According to r²SCAN+rVV10, Ge on S's site in free-standing monolayer 1T-HfS2 (remark: not checked against measurements) has a formation energy when neutral (from diamond-structure Ge and α-S) of 4.77 eV.

At the r²SCAN+rVV10 level, Pt substituting for Mo in free-standing monolayer 2H-MoSe2 (remark: not checked against measurements) shows a formation energy in the neutral charge state with chemical potentials from fcc Pt and bcc Mo of 3.89 eV.

At the HSE06 level, Sn substituting for W in free-standing monolayer 2H-WSe2 (remark: not checked against measurements) shows a formation energy when neutral (from α-Sn and bcc W) of 4.57 eV.

At the r²SCAN+rVV10 level, substitutional As on the P site in freestanding single-layer black phosphorus (remark: not checked against measurements) shows a formation energy when neutral (from solid As and black P) of 0.13 eV and a formation energy when neutral (with P from the monolayer itself and the rest from the elements) of 0.22 eV.

According to rev-vdW-DF2, O on an inner site of S in free-standing monolayer TiS3 (remark: not checked against measurements) has a formation energy of the neutral defect, referenced to O2 gas and α-S of -1.50 eV.

At the r²SCAN+rVV10 level, Mo adatom on free-standing monolayer 2H-MoS2 (remark: the same atoms are lower as another defect; not checked against measurements) shows an E_f(q = 0), μ_Mo = μ(bcc Mo) of 4.80 eV, a neutral defect formation energy (Mo-rich) of 4.80 eV and a neutral defect formation energy (S-rich) of 7.57 eV.

According to r²SCAN+rVV10, an adatom of S on free-standing monolayer WS2 (2H) under 2% biaxial compression (remark: not checked against measurements) has a neutral formation energy referenced to α-S of 1.22 eV, a neutral defect formation energy (W-rich) of 2.47 eV and a neutral defect formation energy (S-rich) of 1.22 eV.

At the r²SCAN+rVV10 level, Bi on B's site in free-standing monolayer h-BN (remark: depends on the cell's size; a lower bound, as the guest's own compounds aren't counted; not checked against measurements) shows an E_f(q = 0), B-rich, μ_Bi = μ(solid Bi) of 5.40 eV and an E_f(q = 0), N-rich, μ_Bi = μ(solid Bi) of 2.71 eV.

At the rev-vdW-DF2 level, S_Se point defect in suspended monolayer InSe (remark: a lower bound, as the guest's own compounds aren't counted; not checked against measurements) shows an E^f[D^0] at the In-rich limit, with α-S as the S reservoir of -0.99 eV and an E^f[D^0] at the Se-rich limit, with α-S as the S reservoir of -0.10 eV.

At the rev-vdW-DF2 level, antimony substituting for tin in a free-standing black-phosphorus-like puckered SnSe monolayer (remark: a lower bound, as the guest's own compounds aren't counted; not checked against measurements) shows an E_f(q = 0), Sn-rich, μ_Sb = μ(solid Sb) of 1.32 eV and an E_f(q = 0), Se-rich, μ_Sb = μ(solid Sb) of 0.63 eV.

According to r²SCAN+rVV10, a V atom occupying the molybdenum site next to adsorbed atomic hydrogen in a single 2H-MoTe2 layer in vacuum (remark: the same atoms are lower as another defect; not checked against measurements) has a formation energy when neutral (from bcc V, H2 gas and bcc Mo) of 0.59 eV.

At the r²SCAN+rVV10 level, the vanadium-on-zirconium defect in a suspended monolayer of 1T-ZrS2 (remark: not checked against measurements) shows a formation energy when neutral (from bcc V and hcp Zr) of 2.99 eV.

According to rev-vdW-DF2, an adatom of Na on free-standing monolayer 1T-SnS2 (remark: depends on the cell's size; not checked against measurements) has an E_f(q = 0), μ_Na = μ(bcc Na) of -1.46 eV.

At the r²SCAN+rVV10 level, Re on Zr's site in free-standing monolayer 1T-ZrSe2 (remark: not checked against measurements) shows a formation energy when neutral (from hcp Re and hcp Zr) of 4.78 eV.

At the r²SCAN+rVV10 level, chromium atom replacing hafnium in a free-standing 1T-HfSe2 monolayer (remark: depends on the cell's size; not checked against measurements) shows a formation energy when neutral (from bcc Cr and hcp Hf) of 2.85 eV.

At the rev-vdW-DF2 level, Nb_W in free-standing monolayer Janus 2H-WSSe (remark: not checked against measurements) shows an E_form (neutral) relative to body-centered cubic Nb and W of -0.63 eV.